DFT results

compound & space group & functional & mean phonon Γ/ω at 300 K (r2SCAN BTE) [%] \\
\hline
GeSi7O16 & P3121 & Boltzmann equation in r²SCAN & 1.80 \\